Computed values

BSE on r2SCAN predicts that Sr4Ti3O10 [I4/mmm] has a linear dichroism in O K-edge XAS of 1.24 Mb and a Bethe-Salpeter exciton binding energy Eb of the first O 1s absorption peak of 0.3 eV.
BSE on r2SCAN gives NaORb [P4/nmm, tetragonal] a linear dichroism in O K-edge XAS of 0.97 Mb and a Bethe-Salpeter exciton binding energy Eb of the first O 1s absorption peak of -0.3 eV.
BSE on r2SCAN predicts that anti-K2NiF4-type Ca₄OP₂ has a linear dichroism in O K-edge XAS of 2.98 Mb and a Bethe-Salpeter exciton binding energy Eb of the first O 1s absorption peak of -1.0 eV.
BSE on r2SCAN gives BaCdO2 [Pnma] a linear dichroism in O K-edge XAS of 1.93 Mb and a Bethe-Salpeter exciton binding energy Eb of the first O 1s absorption peak of -0.9 eV.
BSE on r2SCAN predicts that SrHfSiO5 [C2/c] has a linear dichroism in O K-edge XAS of 1.07 Mb and a Bethe-Salpeter exciton binding energy Eb of the first O 1s absorption peak of -3.1 eV.
BSE on r2SCAN gives LiGaW2O8 [P2/c] a linear dichroism in O K-edge XAS of 4.95 Mb and a Bethe-Salpeter exciton binding energy Eb of the first O 1s absorption peak of 2.1 eV.
BSE on r2SCAN gives MgSn(BO3)2 [R-3] a linear dichroism in O K-edge XAS of 2.25 Mb and a Bethe-Salpeter exciton binding energy Eb of the first O 1s absorption peak of 1.7 eV.
BSE on r2SCAN gives kyawthuite (BiO₄Sb) [C2/c, monoclinic] a linear dichroism in O K-edge XAS of 1.93 Mb and a Bethe-Salpeter exciton binding energy Eb of the first O 1s absorption peak of -0.1 eV.